Calculated properties

The reaction O-H* + Ru(EtCp)2 → O-Ru(EtCp)* + EtCpH (Ru(EtCp)2 = bis(ethylcyclopentadienyl)ruthenium) at a full inhibitor layer of (dimethylamino)trimethylsilane (bound by SiMe3(NMe2) + H* → SiC3H9* + C2H7N; 2.5 per nm²) on amorphous Si<sub>2</sub>N<sub>2</sub>O surface model with NH<sub>2</sub>, OH and NH groups at respective areal densities of 1.7, 3.4 and 3.4 nm⁻² (1.18 nm² surface unit cell) was studied in optB88-vdW//r2SCAN+rVV10 (remark: not checked against measurements; from a constrained structure, not a true saddle; its edge-sharing tetrahedra may be unusually reactive; one patch of a glass that a learned potential made; the slab has a lower form), where its energy of the transition state with respect to the separated reactants equals 4.05 eV, its activation barrier from the adsorbed state equals 4.93 eV and its ΔE‡ shift of the TS level by the inhibitor (inhibited − uninhibited, best site on each) equals 3.21 eV.
The reaction Ru(tmm)(CO)3 → Ru(tmm)(CO)2* + CO (Ru(tmm)(CO)3 = tricarbonyl(trimethylenemethane)ruthenium) at a full inhibitor layer of aniline (bound by aniline + OH* → C6H6N* + H2O; 4.3 per nm²) on a-InGaZnO<sub>4</sub> slab with 6.9 surface OH per nm² (1.16 nm² surface unit cell) was studied in rev-vdW-DF2//r2SCAN+rVV10 (remark: not checked against measurements; from a constrained structure, not a true saddle; one patch of a glass that a learned potential made; the slab has a lower form), where its energy of the transition state with respect to the separated reactants equals 4.11 eV, its activation barrier from the adsorbed state equals 4.56 eV and its ΔE‡ shift of the TS level by the inhibitor (inhibited − uninhibited, best site on each) equals 3.19 eV.
Within rev-vdW-DF2//r2SCAN+rVV10, the reaction [CHO2]* + Mo(CO)6 → [CHO2]Mo(CO)5* + CO at a full inhibitor layer of HCOOH (bound by HCOOH → CHO2* + ½ H2; 5.6 per nm²) on clean TiN(100) (1.78 nm² surface unit cell) (remark: not checked against measurements; from a constrained structure, not a true saddle) is found to have an energy of the transition state with respect to the separated reactants of 1.65 eV.
The reaction [C4H9S]* + HfCl4 → Cl* + [C4H9S]HfCl3 at a full inhibitor layer of butanethiol (bound by BuSH + OH* → C4H9S* + H2O; 5.8 per nm²) on OH-terminated hexagonal La<sub>2</sub>O<sub>3</sub>(0001) at a coverage of 10.0 OH nm⁻² (1.20 nm² surface unit cell) was studied in r2SCAN+rVV10 (remark: not checked against measurements; a higher saddle may lie on the way; from a constrained structure, not a true saddle; other bonds change too; the slab has a lower form; the surface has many forms, and lower ones may exist), where its energy of the transition state with respect to the separated reactants equals 1.77 eV and its activation barrier from the adsorbed state equals 2.11 eV.
The reaction GeCl4 → GeCl3* + Cl* (with one of the surface's OH pulled off it and onto the Ge, so that the unit has no bond to the surface) on a-Al<sub>2</sub>O<sub>3</sub> slab with 7.2 surface OH per nm² (1.11 nm² surface unit cell) was studied in r2SCAN+rVV10 (remark: this method missed its lab check on barriers; a lower path may exist; one patch of a glass that a learned potential made; the saddle may be that of another motion; the slab has a lower form), where its energy of the transition state with respect to the separated reactants equals -0.07 eV.
The reaction Hf(NMe2)4 → C8H23HfN4* + H* (by C-H scission; Hf(NMe2)4 = tetrakis(dimethylamido)hafnium) at a full inhibitor layer of (dimethylamino)trimethylsilane (bound by SiMe3(NMe2) → SiC5H14N* + ½ H2; 1.9 per nm²), less one molecule per cell, on clean (111) facet of Ir (1.59 nm² surface unit cell) was studied in r2SCAN+rVV10 (remark: not checked against measurements), where its energy of the transition state with respect to the separated reactants equals -2.25 eV, its activation barrier from the adsorbed state equals 0.80 eV, its ΔE‡ shift of the TS level by the inhibitor (inhibited − uninhibited, best site on each) equals 1.22 eV and its energy of the adsorbed products relative to the separated reactants equals -2.91 eV.
The reaction O-H* + MoCl5 → O-MoCl4* + HCl at a full inhibitor layer of ethanol (bound by EtOH + OH* → C2H5O* + H2O; 3.4 per nm²), less one molecule per cell, on amorphous WO<sub>3</sub> with 4.1 × 10¹⁴ OH/cm² (model of W native oxide) (1.46 nm² surface unit cell) was studied in HSE06-D3(BJ)//r2SCAN+rVV10 (remark: not checked against measurements; a lower path may exist; from a constrained structure, not a true saddle; one patch of a glass that a learned potential made; the products lie above the transition state), where its energy of the transition state with respect to the separated reactants equals 0.10 eV and its ΔE‡ shift of the TS level by the inhibitor (inhibited − uninhibited, best site on each) equals 0.35 eV.
Within r2SCAN+rVV10, the reaction MoO2(acac)2 → MoO(acac)2* + O* (MoO2(acac)2 = bis(acetylacetonato)dioxomolybdenum) at a full inhibitor layer of butanethiol (bound by BuSH → C4H9S* + ½ H2; 6.1 per nm²), less one molecule per cell, on clean (110) facet of W (1.48 nm² surface unit cell) (remark: not checked against measurements; the inhibitors move aside, over an unknown barrier; the reference layer relaxed to a lower form; the top may be a constrained point on the way into the layer) is found to have an energy of the transition state with respect to the separated reactants of 2.25 eV and a ΔE‡ shift of the TS level by the inhibitor (inhibited − uninhibited, best site on each) of 8.51 eV.
Within r2SCAN+rVV10, the reaction HfCp(NMe2)3 → Hf(NMe2)3* + C5H5* (HfCp(NMe2)3 = (cyclopentadienyl)tris(dimethylamido)hafnium) on clean (100) facet of Cu (1.01 nm² surface unit cell) (remark: this method missed its lab check on barriers; a higher saddle may lie on the way) is found to have an energy of the transition state with respect to the separated reactants of -0.97 eV.
The reaction [C2H5S2]* + HfCl4 → Cl* + [C2H5S2]HfCl3 at a full inhibitor layer of 1,2-ethanedithiol (bound by ethanedithiol + OH* → C2H5S2* + H2O; 3.3 per nm²) on a-HfO<sub>2</sub> slab with 6.7 surface OH per nm² (1.19 nm² surface unit cell) was studied in rev-vdW-DF2//r2SCAN+rVV10 (remark: not checked against measurements; an unconfirmed saddle; one patch of a glass that a learned potential made), where its energy of the transition state with respect to the separated reactants equals -0.48 eV and its activation barrier from the adsorbed state equals 0.51 eV.
The reaction Ru(tmm)(CO)3 → Ru(tmm)(CO)2* + CO (Ru(tmm)(CO)3 = tricarbonyl(trimethylenemethane)ruthenium) at a full inhibitor layer of (dimethylamino)dimethyl(3,3,3-trifluoropropyl)silane (bound by SiMe2(C2H4CF3)(NMe2) + H* → SiC5H10F3* + C2H7N; 2.1 per nm²), less one molecule per cell, on amorphous SiO2 with 4.1 OH per nm² (1.45 nm² cell) was studied in rev-vdW-DF2//r2SCAN+rVV10 (remark: not checked against measurements; one patch of a glass that a learned potential made; the slab has a lower form), where its energy of the transition state with respect to the separated reactants equals 1.28 eV, its activation barrier from the adsorbed state equals 1.88 eV, its ΔE‡ shift of the TS level by the inhibitor (inhibited − uninhibited, best site on each) equals 0.19 eV, its energy of the adsorbed products relative to the separated reactants equals 1.06 eV and its overall reaction energy, separated reactants to separated products equals 1.15 eV.
Within optB88-vdW//r2SCAN+rVV10, the reaction RuO4 → RuO3* + O* at a full inhibitor layer of benzenethiol (bound by PhSH → C6H5S* + ½ H2; 1.9 per nm²) on clean (0001) facet of Ru (1.57 nm² surface unit cell) (remark: not checked against measurements; an unconfirmed saddle; its electronic state is in doubt; the inhibitors move aside, over an unknown barrier) is found to have an energy of the transition state with respect to the separated reactants of -3.43 eV and a ΔE‡ shift of the TS level by the inhibitor (inhibited − uninhibited, best site on each) of 1.13 eV.
The reaction [C2H5S2]* + Ru(tmm)(CO)3 → [C2H5S2]Ru(tmm)(CO)2* + CO (Ru(tmm)(CO)3 = tricarbonyl(trimethylenemethane)ruthenium) at a full inhibitor layer of 1,2-ethanedithiol (bound by ethanedithiol + NH2* → C2H5S2* + NH3; 3.4 per nm²) on amorphous Si3N4 with 4.3 NH2 and 4.3 NH per nm² (1.16 nm² cell) was studied in optB88-vdW//r2SCAN+rVV10 (remark: not checked against measurements; an unconfirmed saddle; its edge-sharing tetrahedra may be unusually reactive; one patch of a glass that a learned potential made; the reference layer relaxed to a lower form; the slab has a lower form), where its energy of the transition state with respect to the separated reactants equals 0.90 eV.
Within rev-vdW-DF2//r2SCAN+rVV10, the reaction Ru(tmm)(CO)3 → Ru(tmm)(CO)2* + CO* (Ru(tmm)(CO)3 = tricarbonyl(trimethylenemethane)ruthenium) at a full inhibitor layer of (dimethylamino)trimethylsilane (bound by SiMe3(NMe2) → SiC4H12N* + CH3*; 1.1 per nm²) on bare WC(0001), ending in W (0.88 nm² cell) (remark: not checked against measurements) is found to have an energy of the transition state with respect to the separated reactants of -3.20 eV, an activation barrier from the adsorbed state of 0.15 eV, a ΔE‡ shift of the TS level by the inhibitor (inhibited − uninhibited, best site on each) of 2.27 eV and an energy of the adsorbed products relative to the separated reactants of -3.61 eV.
The reaction MoO2Cl2 → MoO2Cl* + Cl* at a full inhibitor layer of aniline (bound by aniline → C6H6N* + ½ H2; 3.9 per nm²) on (110) face of molybdenum with a half monolayer of atomic oxygen adsorbed in threefold hollow positions (2×1 periodicity) (1.82 nm² surface unit cell) was studied in rev-vdW-DF2//r2SCAN+rVV10 (remark: not checked against measurements; the inhibitors move aside, over an unknown barrier; the top may be a constrained point on the way into the layer), where its energy of the transition state with respect to the separated reactants equals 0.36 eV and its ΔE‡ shift of the TS level by the inhibitor (inhibited − uninhibited, best site on each) equals 2.06 eV.
The reaction HfCl4 → HfCl3* + Cl* at a full inhibitor layer of aniline (bound by aniline → C6H6N* + H*; 3.6 per nm²), less one molecule per cell, on clean (111) face of CoSi<sub>2</sub> exposing a Si-Co-Si triple layer (1.10 nm² surface unit cell) was studied in optB88-vdW//r2SCAN+rVV10 (remark: not checked against measurements; an unconfirmed saddle), where its energy of the transition state with respect to the separated reactants equals -1.04 eV, its activation barrier from the adsorbed state equals 0.15 eV and its ΔE‡ shift of the TS level by the inhibitor (inhibited − uninhibited, best site on each) equals -0.22 eV.
The reaction Ru(PhEt)(Et-chd) → Ru(Et-chd)* + PhEt* (Ru(PhEt)(Et-chd) = (1-ethyl-1,4-cyclohexadiene)(ethylbenzene)ruthenium) on clean (0001) facet of Co (1.47 nm² surface unit cell) was studied in rev-vdW-DF2//r2SCAN+rVV10 (remark: r2SCAN+rVV10 missed its lab check on barriers; from a constrained structure, not a true saddle), where its energy of the transition state with respect to the separated reactants equals -1.60 eV.
The reaction [C5H5N]* + Ru(tmm)(CO)3 → [C5H5N]Ru(tmm)(CO)2* + CO (Ru(tmm)(CO)3 = tricarbonyl(trimethylenemethane)ruthenium) at a full inhibitor layer of pyridine (bound by pyridine → pyridine*; 1.9 per nm²), less one molecule per cell, on model ruthenium native oxide, disordered RuO<sub>2</sub> on Ru(0001), OH density 3.8 per nm² (1.57 nm² surface unit cell) was studied in rev-vdW-DF2//r2SCAN+rVV10 (remark: not checked against measurements; from a constrained structure, not a true saddle; its electronic state is in doubt; one patch of a glass that a learned potential made; other bonds change too), where its energy of the transition state with respect to the separated reactants equals 1.86 eV.
Within rev-vdW-DF2//r2SCAN+rVV10, the reaction C2H5O* + H2 → EtOH + H* at a full inhibitor layer of ethanol (bound by EtOH + OH* → C2H5O* + H2O; 5.7 per nm²) on wurtzite CoO(0001) with 5.7 bridging OH per nm² (a model of cobalt's native oxide) (1.40 nm² cell) (remark: r2SCAN+rVV10 missed its lab check on layers' densities and losses; the reference surface relaxed to a lower form; this method nearly closes the oxide's gap) is found to have an energy of the transition state with respect to the separated reactants of 0.46 eV, an energy of the adsorbed products relative to the separated reactants of 0.10 eV, an overall reaction energy, separated reactants to separated products of 0.81 eV, a ΔE<sub>r</sub> for non-interacting reactants going to non-interacting products, with the surface annealed of 0.63 eV and a reaction energy for desorption of the gaseous product of 0.70 eV.
Within HSE06-D3(BJ)//r2SCAN+rVV10, the reaction MoO2Cl2 → MoO2Cl* + Cl* at a full inhibitor layer of (dimethylamino)trimethylsilane (bound by SiMe3(NMe2) + H* → SiC3H9* + C2H7N; 2.8 per nm²), less one molecule per cell, on ZnO(0001) (wurtzite, hydroxylated, bridging OH 5.6/nm²) (1.44 nm² surface unit cell) (remark: not checked against measurements; the polar slab has an unscreened field) is found to have an energy of the transition state with respect to the separated reactants of -2.12 eV, an activation barrier from the adsorbed state of 0.44 eV, a ΔE‡ shift of the TS level by the inhibitor (inhibited − uninhibited, best site on each) of 1.54 eV and an energy of the adsorbed products relative to the separated reactants of -2.94 eV.
The reaction O-H* + MoO2Cl2 → O-MoO2Cl* + HCl at a full inhibitor layer of butanethiol (bound by BuSH + OH* → C4H9S* + H2O; 3.0 per nm²) on hydroxylated monoclinic ZrO<sub>2</sub>(-111) with 4.5 bridging OH nm⁻² (1.33 nm² surface unit cell) was studied in ωB97M-V//r2SCAN+rVV10 (remark: not checked against measurements; from a constrained structure, not a true saddle; the products lie above the transition state), where its energy of the transition state with respect to the separated reactants equals -0.86 eV and its ΔE‡ shift of the TS level by the inhibitor (inhibited − uninhibited, best site on each) equals 1.28 eV.
The reaction C4H7O* + H2 → butanal + H* at a full inhibitor layer of butanal (bound by butanal → C4H7O* + ½ H2; 5.4 per nm²) on clean (111) facet of Pt (1.67 nm² surface unit cell) was studied in RPBE//r2SCAN+rVV10 (remark: r2SCAN+rVV10 missed its lab check on layers' densities and losses; a barrierless path may exist; a higher saddle may lie on the way; an unconfirmed saddle), where its energy of the transition state with respect to the separated reactants equals 1.02 eV.
The reaction Si-H* + RuO4 → Si-(RuO4·H)* on Si(100)-(2×1), with one NH2 and one H on each dimer, and every NH2 on the same side of the row (1.18 nm² cell) was studied in optB88-vdW//r2SCAN+rVV10 (remark: r2SCAN+rVV10 missed its lab check on barriers; a lower path may exist), where its energy of the transition state with respect to the separated reactants equals -0.70 eV.